Computed values

* InGa3S4 (P3m1), As at the S position (site 2 of 4), 1 in 16: PBE+D3(BJ) a-axis length 3.663 angstrom, unit cell dimension c 15.79 angstrom, average nearest-neighbor distance at the 3-coordinate dopant site 2.630 angstrom, per-atom volume change ΔV/V_0 0.160 %
* 15R-ZnS (R3m): r2SCAN meta-GGA a-axis length 3.809 angstrom, unit cell dimension c 46.73 angstrom [experiment: a = 3.82, c = 46.8 Å (15R, hexagonal axes)]
* Al6AsP2Sb3 (Cm), Si substituting for As, 1 in 4: DFT (PBE) a-axis length 7.202 angstrom, b lattice parameter 12.42 angstrom, unit cell dimension c 7.287 angstrom, average nearest-neighbor distance at the 4-coordinate dopant site 2.466 angstrom, per-atom volume change ΔV/V_0 -0.298 %
* Li2VO2F (C2/m): r2SCAN meta-GGA a-axis length 9.870 angstrom, b lattice parameter 2.776 angstrom, unit cell dimension c 8.187 angstrom, ρ_calc 3.873 g/cc, mean distance to the closest neighbouring atom 1.984 angstrom, conventional unit-cell parameter β 117.7 deg
* HfTi3O8 (Cmmm): DFT (PBE) a-axis length 6.632 angstrom, b lattice parameter 6.677 angstrom, unit cell dimension c 6.090 angstrom
* CuSe (P4/nmm): r2SCAN+D3(BJ) a-axis length 3.734 angstrom, unit cell dimension c 5.334 angstrom, ρ_calc 6.364 g/cc, mean distance to the closest neighbouring atom 2.408 angstrom, avg. interlayer spacing 5.333 angstrom [experiment: CuSe (P63/mmc): density = 5.99 g/cm³ (298 K)]
* B2 NiAl (Pm-3m): DFT (PBEsol) a-axis length 2.862 angstrom [experiment: a = 2.887 Å (298 K)]
* Al2S3 (Cc), I at the S position (site 3 of 3), 1 in 18: DFT (PBE) a-axis length 11.57 angstrom, b lattice parameter 6.643 angstrom, unit cell dimension c 7.051 angstrom, average nearest-neighbor distance at the 2-coordinate dopant site 2.756 angstrom, per-atom volume change ΔV/V_0 4.234 %
* SnGe3 (Pmn2_1): r2SCAN meta-GGA a-axis length 4.163 angstrom, b lattice parameter 13.68 angstrom, unit cell dimension c 7.237 angstrom
* Zn4S3Se (P3m1), P substituting for S (site 1 of 3), 1 in 12: DFT-LDA a-axis length 3.780 angstrom, unit cell dimension c 12.55 angstrom, average nearest-neighbor distance at the 4-coordinate dopant site 2.275 angstrom, per-atom volume change ΔV/V_0 -0.046 %
* Ga3ScAl2N6 (P31m): DFT (PBE) a-axis length 5.630 angstrom, unit cell dimension c 5.157 angstrom, ρ_calc 4.599 g/cc, mean distance to the closest neighbouring atom 1.944 angstrom, minimum atomic pair distance r_min 1.894 angstrom
* In2GaP3 (P3m1), under +0.5% of biaxial strain in the (0001) plane ({111} on the underlying cubic axes): DFT (PBEsol) a-axis length 4.073 angstrom, unit cell dimension c 9.932 angstrom